Q: What does DFT (PBEsol) give for trigonal MgZn2O3 (P3m1, no. 156) ((10-10) in-plane biaxial strain of +3%, no out-of-plane cell relaxation)?
A: The mean distance to the nearest neighbour is 2.008 Å, the shortest distance from O to its first shell of neighbours is 1.996 Å and the longest distance from O to its first shell of neighbours is 2.033 Å.

Task: estimate the DFT (PBE) result for tetragonal ordered Ba0.8Ca0.2O (I4/mmm, no. 139) ((100) in-plane biaxial strain of +1.6%, no out-of-plane cell relaxation).
Answer: mean distance to the nearest neighbour 2.577 Å, shortest distance from Ba to its first shell of neighbours 2.564 Å and longest distance from Ba to its first shell of neighbours 3.188 Å

Q: What does DFT (PBE) give for tetragonal Li2PbGa (P4/mmm, no. 123) (using the Li2PbSn cell parameters)?
A: The mean distance to the nearest neighbour is 3.039 Å and the mean distance from the Ga site to its 8 nearest neighbours is 3.039 Å.

Task: estimate the DFT (PBEsol) result for orthorhombic Cd2NiH4 (Cmmm, no. 65) (using the Mg2NiH4 cell parameters).
Answer: mean distance to the nearest neighbour 1.721 Å and mean distance from the Cd site to its 8 nearest neighbours 2.262 Å

Task: estimate the DFT (PBEsol) result for a 2D sheet of ordered Mg0.5Cd0.5Cl2 (-0.75% equibiaxial in-plane strain).
Answer: mean distance to the nearest neighbour 2.531 Å, height between the outermost atoms 2.965 Å, shortest distance from Cl to its first shell of neighbours 2.480 Å and longest distance from Cl to its first shell of neighbours 2.635 Å

Task: estimate the DFT (PBEsol) result for perovskite potassium magnesium fluoride (Pm-3m, no. 221) (uniaxially strained by +3% along [110], zero transverse strain).
Answer: mean distance to the nearest neighbour 2.169 Å, shortest distance from K to its first shell of neighbours 2.818 Å and longest distance from K to its first shell of neighbours 2.902 Å

Q: What does DFT-LDA give for tetragonal molybdenum monoboride (I41/amd, no. 141) ((001) in-plane biaxial strain of -2.4%, no out-of-plane cell relaxation)?
A: The mean distance to the nearest neighbour is 2.032 Å, the shortest distance from B to its first shell of neighbours is 1.815 Å and the longest distance from B to its first shell of neighbours is 1.815 Å.

Q: What does DFT (PBEsol) give for rhombohedral ordered Cd0.5Zn0.5S (R3m, no. 160) (using the CdZnSe2 cell parameters)?
A: The mean distance to the nearest neighbour is 2.475 Å and the mean distance from the S site to its 4 nearest neighbours is 2.537 Å.

Task: estimate the rev-vdW-DF2 result for trigonal SbBN2 (P-3m1, no. 164) (using the AlBN2 cell parameters).
Answer: mean distance to the nearest neighbour 1.849 Å and mean distance from the Sb site to its 3 nearest neighbours 2.039 Å

Task: estimate the DFT (PBE) result for LiAsF6 (R-3) (+3% biaxial strain in the (10-10) plane, other dimensions held).
Answer: mean distance to the nearest neighbour 1.812 Å, shortest distance from F to its first shell of neighbours 1.774 Å and longest distance from F to its first shell of neighbours 1.776 Å

Q: What does DFT (PBE) give for a 2D sheet of titanium diselenide (+2% equibiaxial in-plane strain)?
A: The mean distance to the nearest neighbour is 2.579 Å, the height between the outermost atoms is 3.043 Å, the shortest distance from Ti to its first shell of neighbours is 2.579 Å and the longest distance from Ti to its first shell of neighbours is 2.579 Å.

Task: estimate the DFT (PBE) result for trigonal Ni2HgSe3 (P-3m1, no. 164) (using the Pt2HgSe3 cell parameters).
Answer: mean distance to the nearest neighbour 2.469 Å and mean distance from the Ni site to its first shell of neighbours 2.415 Å

Task: estimate the rev-vdW-DF2 result for trigonal Ge2Sc2Se5 (P-3m1, no. 164) (using the Ge2Ga2Se5 cell parameters).
Answer: mean distance to the nearest neighbour 2.687 Å and mean distance from the Sc site to its 6 nearest neighbours 2.709 Å

Task: estimate the DFT (PBEsol) result for hexagonal Ru2Pt (P63/mmc, no. 194) (using the Ru2Ni cell parameters).
Answer: mean distance to the nearest neighbour 2.517 Å and mean distance from the Pt site to its 12 nearest neighbours 2.629 Å

Q: What does DFT (PBEsol) give for monoclinic CdZn2O3 (C2, no. 5) (using the MgZn2O3 cell parameters)?
A: The mean distance to the nearest neighbour is 1.940 Å and the mean distance from the Cd site to its 4 nearest neighbours is 2.124 Å.

Task: estimate the r2SCAN meta-GGA result for high quartz (silica) ((10-10) in-plane biaxial strain of +2.4%, no out-of-plane cell relaxation).
Answer: mean distance to the nearest neighbour 1.627 Å, shortest distance from O to its first shell of neighbours 1.626 Å and longest distance from O to its first shell of neighbours 1.631 Å

Task: estimate the DFT (PBEsol) result for cubic InCrF4 (P-43m, no. 215) (using the InTiF4 cell parameters).
Answer: mean distance to the nearest neighbour 1.956 Å and mean distance from the Cr site to its 4 nearest neighbours 1.832 Å

Q: What does DFT (PBEsol) give for cubic NiAg3 (Pm-3m, no. 221) (using the PtAg3 cell parameters)?
A: The mean distance to the nearest neighbour is 2.834 Å and the mean distance from the Ni site to its 12 nearest neighbours is 2.834 Å.

Q: What does DFT (PBEsol) give for monoclinic GeSiN2O (Cc, no. 9) ((001) in-plane biaxial strain of +1.5%, no out-of-plane cell relaxation)?
A: The mean distance to the nearest neighbour is 1.705 Å, the shortest distance from O to its first shell of neighbours is 1.635 Å and the longest distance from O to its first shell of neighbours is 1.777 Å.

Task: estimate the DFT (PBE) result for orthorhombic ordered Ta0.375Nb0.625N (Imm2, no. 44) (uniaxially strained by +2.4% along [001], zero transverse strain).
Answer: mean distance to the nearest neighbour 2.219 Å, shortest distance from Nb to its first shell of neighbours 2.226 Å and longest distance from Nb to its first shell of neighbours 2.269 Å

Task: estimate the DFT (PBEsol) result for TiSiO4 (C2) (+2% biaxial strain in the (010) plane, other dimensions held).
Answer: mean distance to the nearest neighbour 1.693 Å, shortest distance from Ti to its first shell of neighbours 1.793 Å and longest distance from Ti to its first shell of neighbours 1.822 Å

Task: estimate the r2SCAN+rVV10 result for SnO (Pmn21) (-3% biaxial strain in the (010) plane, other dimensions held).
Answer: mean distance to the nearest neighbour 2.118 Å, shortest distance from Sn to its first shell of neighbours 2.118 Å and longest distance from Sn to its first shell of neighbours 2.125 Å

Task: estimate the DFT (PBE) result for tetragonal HfZrNi6B (P4mm, no. 99) (using the HfZrIr6B cell parameters).
Answer: mean distance to the nearest neighbour 2.386 Å and mean distance from the Ni site to its first shell of neighbours 2.689 Å

Q: What does PBE+D3(BJ) give for monoclinic vanadium(II) chloride (C2/m, no. 12) ([010]–[001] shear strain: +1.5%)?
A: The mean distance to the nearest neighbour is 2.447 Å, the shortest distance from Cl to its first shell of neighbours is 2.447 Å and the longest distance from Cl to its first shell of neighbours is 2.459 Å.